compound  space group  method  remark  magnetization M [μB/atom]
GaVI2Br  Cmcm  r2SCAN+rVV10  the magnetic order is undecided  0.60